Si at the coherent interface of Cu(111) with two sheets of h-BN, most stable site, one solute atom per 0.66 nm², matched at 1:1 surface cells, rotated by 0°, BN strained by 0.7% and 0.7%
functional: r2SCAN+rVV10
remark: an idealized interface, with no sites tried inside the BN
r_min(Si–Cu) measured from the solute: 2.49 Å
r_min(Si–N) measured from the solute: 3.25 Å
net Bader charge of the Si solute: 0.02 e
Hirshfeld magnetic moment of the Si solute: 0.00 μB
site volume of the Si solute from Voronoi tessellation: 13.7 Å³